| Compound | Symmetry | System | Method | Result |
|---|---|---|---|---|
| Au5InSi | P4/mmm | (101) surface | DFT-r2SCAN | vacuum work function 4.52 eV |
| Th2Co2In | Cmmm | - | r2SCAN+rVV10 | compression modulus 105 GPa |
| Hf2Na6O7 | C2/c | - | DFT-HSE06 | calculated Eg (direct) 4.86 eV |
| Ag2MgSSe3Si | Cm | (001) surface | DFT-r2SCAN | γ_surf 0.32 J/m² |
| CdMg2Se3 | Cc | - | an optimally tuned hybrid (PBE-based, with a spin-orbit correction) | calculated Eg^dir − Eg (optimally tuned hybrid) 0.00 eV |
| K2MoF5 | C2/c | - | r2SCAN+U | atomic volume 17.6 Å³ per atom |
| Ba2FNbO9P2 | P21 | - | DFT-HSE06 | calculated energy band gap 4.83 eV |
| Li3Ca2 | Fdd2 | - | RPBE | RPBE ΔE_ads(*N) -1.64 eV |